Calculated properties

* NSnTh (P4/nmm, tetragonal): r2SCAN+rVV10 bulk modulus B0 81 GPa